Computed values

- Si, O(i)-In(Si) complex: hybrid DFT (HSE06) (remark: shallow levels aren't counted) highest stable charge 1 e, lowest stable charge -1 e
- ordered Hf0.5Zr0.5O2 [Pc], H(i)-V(Hf) complex, an ordered alloy: hybrid DFT (HSE06) (remark: the host may rearrange around v_Hf–H_i(+2); a lower state of v_Hf–H_i(+2) may be missing; shallow levels aren't counted) highest stable charge 2 e
- anatase (TiO2), V(O)-Al(Ti) complex: hybrid DFT (HSE06) (remark: shallow levels aren't counted) highest stable charge 2 e, lowest stable charge 1 e
- cubic In2O3, W(In)-C(O) complex: hybrid DFT (HSE06) (remark: the host may rearrange around C_O–W_In(+8); C_O–W_In(+8) may not be converged; a level of C_O–W_In may be missing; shallow levels aren't counted) highest stable charge 8 e
- GaN (gallium nitride), V(Ga)-Sc(Ga) complex: hybrid DFT (HSE06) (remark: Sc_Ga–v_Ga can rearrange into a lower defect; shallow levels aren't counted) highest stable charge 1 e, lowest stable charge -3 e
- sinoite (Si2N2O), H(i)-F(O) complex: hybrid DFT (HSE06) (remark: shallow levels aren't counted) highest stable charge 2 e, lowest stable charge -2 e
- HfO2 (hafnium oxide) [Pca21], Si(Hf)-Al(Hf) complex: hybrid DFT (HSE06) (remark: the host may rearrange around Al_Hf–Si_Hf(+2); shallow levels aren't counted) highest stable charge 2 e
- InGaZnO4 (indium gallium zinc oxide) [P2/m], Li(Zn)-Hf(In) complex, an ordered alloy: hybrid DFT (HSE06) (remark: shallow levels aren't counted) highest stable charge 2 e, lowest stable charge 0 e